First-principles data

Calculations on an In atom (bonded to 6 O and 1 H; to 6 O without the defect; 2.43 Å from the defect) at an O vacancy holding one H (charge -1; as H on metal; the missing O was bonded to 2 In and 1 Ga; nearest metals In at 1.6 Å, Ga at 1.8 Å, In at 2.2 Å, In at 3.5 Å and In at 3.5 Å) in amorphous In-Ga oxide (In:Ga = 2:1) with r²SCAN (remark: such values missed their lab check, which had only other elements; a learned potential made the glass; it may ionize in a larger cell; metals trap two of the electrons, and in HSE06 such forms are almost never as stable as charge +1; the sign means little, as η is near 1) yield a quadrupole coupling C_Q of ¹¹⁵In of -245 MHz and a field-gradient asymmetry η of 0.93.